Formula	Symmetry	Case	Method	Result
FeNa3O3	P21/c	-	r2SCAN+U	elastic constant (C11) 119 GPa; elastic constant (C12) 38.3 GPa; elastic constant (C13) 40.5 GPa; elastic constant (C22) 101 GPa; elastic constant (C23) 55.0 GPa; elastic constant (C33) 118 GPa
Ga6V2Ti3	Pmmn	-	r2SCAN meta-GGA	formation energy -0.4 eV/atom
CrFrF4	P-62m	-	r2SCAN+U	largest spin moment within a sphere 2.35 μB
IrRbCs2Cl6	Fm-3m	-	r2SCAN+rVV10	highest NQR line (Cl) 18.1 MHz
C15H11ClO	P-1	-	r2SCAN+SOC	valence spin splitting 0.00 meV; valence spin splitting coefficient α 0.00 eV Å; conduction spin splitting 0.00 meV; conduction spin splitting coefficient α 0.00 eV Å
CuPbO2Cl	Cmcm	-	r2SCAN meta-GGA	distance to the next valence band 0.47 eV
ZnY6Si2	Immm	-	r2SCAN meta-GGA	mean Bader charge (Y) 1.08 e; mean Bader charge (Zn) -2.35 e; mean Bader charge (Si) -2.07 e
YCoSn	C2/m	-	r2SCAN meta-GGA	formation energy -0.4 eV/atom
PbAl5Ba5	P-6m2	-	r2SCAN meta-GGA	reflectance (450 nm) 49 %; reflectance (550 nm) 49 %; reflectance (633 nm) 52 %; reflectance (650 nm) 52 %
CaCu5-type Ni5Th	-	-	r2SCAN meta-GGA	site moments (Th) -0.08 μB
Mn2VGa	Fm-3m	-	r2SCAN meta-GGA	electrons per atom (filled shells, Ga 4p) 3.0; band centre from the Fermi level (filled shells, Ga 4p) -3.37 eV
Rb2SnAs2S6	P-3	-	r2SCAN+rVV10 shifted to the HSE06 gap	calculated onset above band gap 0.09 eV; onset of direct absorption at 10 per μm 2.63 eV; direct absorption at 589 nm 3.9 per μm; efficiency of an ideal solar cell 0.5 μm thick by direct absorption 24.9 %
Au3Pt2Sr	P6/mmm	-	r2SCAN meta-GGA	field gradient Vzz (Sr) 8.70 ×10²¹ V/m²; field gradient's asymmetry (Sr) 0.00; quadrupole coupling size (Sr) 64.2 MHz; highest NQR line (Sr) 10.7 MHz
LaGaP2O8	P-3	-	r2SCAN meta-GGA	volume 12 Å³/atom
Sn4Zn3PtSr2	P-4m2	119Sn Mössbauer spectrum	r2SCAN meta-GGA	mean isomer shift against CaSnO3 or SnO2 2.02 mm/s
Cu2Ba3Rb2Sb2S10	C2/m	-	r2SCAN+rVV10	bulk over shear modulus 2.06; longitudinal sound speed 3.65 km/s; transverse sound speed 1.98 km/s; mean sound speed 2.21 km/s; Debye temperature 224 K; minimum lattice thermal conductivity 0.49 W/(m K)
Rb3Cs2AtO6	C2/m	-	r2SCAN meta-GGA	formation energy -1.2 eV/atom
Ga3MnHf2	P63/mmc	-	r2SCAN meta-GGA	electrons per atom (filled shells, Ga 4p) 2.4; band centre from the Fermi level (filled shells, Ga 4p) -3.75 eV
In3IrRh2Y3	P-62m	-	r2SCAN meta-GGA	plasma frequency 3.12 eV; rms Fermi velocity 3.63 ×10⁵ m/s; resistivity times mean free path 19.8 ×10⁻¹⁶ Ω m²; lowest plasma frequency 2.56 eV; highest plasma frequency 4.02 eV; resistivity times mean free path along best axis 12.3 ×10⁻¹⁶ Ω m²
Al4Au3AgLa2	P-4m2	-	r2SCAN meta-GGA	shear modulus 41.5 GPa; Young's modulus 109 GPa; Poisson ratio 0.32; density 8.63 g/cm³; hydrostatic bulk modulus 99.5 GPa; universal anisotropy index 0.38
IrNi3Ca2P4	P-4m2	-	r2SCAN meta-GGA	states at the Fermi level 0.40 per eV per atom
PuScI6	C2/m	-	r2SCAN+rVV10	electron mass (at 6° from c) 23 m_e
SnNi2LaSb	P4/nmm	-	r2SCAN meta-GGA	field gradient Vzz (La) 1.09 ×10²¹ V/m²; field gradient's asymmetry (La) 0.00; quadrupole coupling size (La) 5.43 MHz; highest NQR line (La) 1.16 MHz; field gradient Vzz (Sn) 1.42 ×10²¹ V/m²; field gradient's asymmetry (Sn) 0.00
LaNiGe2	Cmmm	-	r2SCAN meta-GGA	nearest neighbours (Ni–Ge) 2.34 Å; nearest neighbours (La–Ge) 3.21 Å